formula & symmetry & case & theory & remark & result \\
\hline
alpha-quartz SiO$_{2}$ & P3$_{2}$21 & P-for-Si substitution neighboring a P-for-Si substitution, charge +1, spin 1/2, about C1 symmetry, nucleus: O with 1 P at 1.57 Å and 1 Si at 1.65 Å, 1.57 Å from the atom with the most spin & PBEsol on HSE06 geometries & this charge is never the stable one & ¹⁷O isotropic hyperfine coupling constant -32.8 MHz; anisotropic ¹⁷O hyperfine coupling constant b (A∥ = a + 2b) -7.31 MHz; quadrupolar coupling constant χ of oxygen-17 -7.25 MHz; net spin within the atom's Voronoi cell 0.044 electrons \\
m-HfO$_{2}$ & - & As-for-O substitution, charge +2, spin 1/2, on the O site with 3 Hf at a mean 2.08 Å, about C1 symmetry, nucleus: O with 3 Hf at 2.09 to 2.21 Å and 1 As at 2.25 Å, 2.25 Å from the atom with the most spin & PBEsol on HSE06 geometries & this charge is never the stable one & ¹⁷O isotropic hyperfine coupling constant -17.3 MHz; anisotropic ¹⁷O hyperfine coupling constant b (A∥ = a + 2b) -8.66 MHz; quadrupolar coupling constant χ of oxygen-17 2.10 MHz; net spin within the atom's Voronoi cell 0.059 electrons \\
monoclinic ZrO2 & P21/c & Si on Zr's site, charge -1, spin 1/2, about C1 symmetry, nucleus: O with 3 Zr at 2.06 to 2.17 Å, 2.82 Å from the atom with the most spin & PBEsol on HSE06 geometries & - & ¹⁷O isotropic hyperfine coupling constant -23.7 MHz; anisotropic ¹⁷O hyperfine coupling constant b (A∥ = a + 2b) -2.09 MHz; quadrupolar coupling constant χ of oxygen-17 -1.02 MHz; net spin within the atom's Voronoi cell 0.032 electrons \\
InGaZnO4 & P2/m & Zn on Ga's site, Ga and Zn ordered in rows, charge 0, spin 1/2, about Cs symmetry, nucleus: O with 1 Ga at 1.94 Å and 2 Zn at 2.07 Å, with the most spin & PBEsol on HSE06 geometries & - & ¹⁷O isotropic hyperfine coupling constant -17.9 MHz; anisotropic ¹⁷O hyperfine coupling constant b (A∥ = a + 2b) -56.9 MHz; quadrupolar coupling constant χ of oxygen-17 -3.78 MHz; net spin within the atom's Voronoi cell 0.385 electrons \\
alpha-Al$_{2}$O$_{3}$ & R$\bar{3}$c & F-for-O substitution neighboring the H interstitial, charge -1, spin 1/2, about C1 symmetry, nucleus: O with 4 Al at 1.79 to 2.06 Å, 1.88 Å from the atom with the most spin & HSE06 & this charge is never the stable one & ¹⁷O isotropic hyperfine coupling constant -194 MHz; anisotropic ¹⁷O hyperfine coupling constant b (A∥ = a + 2b) -12.4 MHz; quadrupolar coupling constant χ of oxygen-17 1.79 MHz; quadrupolar asymmetry parameter η$_{Q}$ 0.04; net spin within the atom's Voronoi cell 0.099 electrons; atomic s spin population ρ$_{s}$ (PAW sphere) 0.020 electrons \\
HfZrO4 & Pc & La on Hf's site, polar orthorhombic phase, Hf and Zr in alternate (001) planes, charge 0, spin 1/2, about C1 symmetry, nucleus: O with 1 Hf at 2.02 Å, 1 Zr at 2.15 Å, 1 O at 2.28 Å and 1 La at 2.51 Å, 2.28 Å from the atom with the most spin & DD-PBE0 on HSE06 geometries & a lower, rearranged state exists; the defect's images may have set the spin's place & ¹⁷O isotropic hyperfine coupling constant -43.9 MHz; anisotropic ¹⁷O hyperfine coupling constant b (A∥ = a + 2b) -63.0 MHz; quadrupolar coupling constant χ of oxygen-17 -6.31 MHz; net spin within the atom's Voronoi cell 0.392 electrons \\
bixbyite In$_{2}$O$_{3}$ & - & Ge-for-In substitution neighboring the F interstitial, charge +1, spin 1/2, on the In site with 6 O at a mean 2.18 Å, about C1 symmetry, nucleus: O with 1 Ge at 2.00 Å and 3 In at 2.21 to 2.28 Å, 2.38 Å from the atom with the most spin & PBEsol on HSE06 geometries & a lower, rearranged state exists & ¹⁷O isotropic hyperfine coupling constant -17.4 MHz; anisotropic ¹⁷O hyperfine coupling constant b (A∥ = a + 2b) -29.8 MHz; quadrupolar coupling constant χ of oxygen-17 -2.80 MHz; net spin within the atom's Voronoi cell 0.184 electrons \\